Computed values

B4 ZnO, (In_Zn + Li_Zn) complex, charge 0, atom: Li with 4 O at 1.94 to 2.00 Å, part of the defect; r²SCAN; Bader charge of Li (ground state) 0.86 e
2H-AlN, (B_Al + V_N) complex, q = +2, S = 1/2, approximate Cs symmetry; r2SCAN on HSE06 geometries; net spin on all the Al atoms 0.68 electrons; net spin on all the B atoms 0.03 electrons; net spin on all the N atoms 0.29 electrons
a Si dangling bond (backed by three N) with added CH3 near the interface of Si3N4 on the polar faces of GaN, 1.0 Å into the amorphous Si3N4 from interface 2, the N face, (000-1), of GaN against Si3N4; HISS (remark: one site in one model; shallow levels aren't counted; a lower structure may be missing); stable charge across the gap of GaN 0.00 e
clean m-HfO2(-111), surface Hf atom (bonded to 6 O, and to F of the adsorbate; 1.1 Å below the adsorbate-free surface's top heavy atom) beside intact adsorbed ClF3, θ = 0.76 nm⁻²; r2SCAN on r2SCAN+rVV10 geometries (remark: at best metastable, as a reacted form is lower); Bader charge of Hf (ground state) 2.66 e; Bader charge of Hf (with the core hole, counting its charge) 2.81 e